First-principles data

Within r2SCAN meta-GGA, Bi_Si at the MoSi₂(001)/Si(110) interface (incorporated dose: 1.59x10^14 at/cm2) (remark: the contact is strongly strained; the reference site may not be converged; an idealized interface; this method failed its lab check) is found to have an impurity energy at the interface relative to the Si interior of -1.05 eV, a segregation energy E_seg from the MoSi₂ interior of -2.86 eV and a solute partitioning energy from silicon into MoSi₂ of 1.81 eV.
Within r2SCAN+rVV10, an A15 W(110)/SrSb₂O₆(101̄1) junction is found to have a closest atomic contact across the interface of 1.77 angstrom and an interfacial dipole shift of -0.94 eV.